Calculated properties

compound	symmetry	theory	electronic DOS in a window of about ±0.2 eV centered on the Fermi energy [states/eV per atom]
tetragonal Au4Pt	I4/m, No. 87	DFT-PBEsol	0.326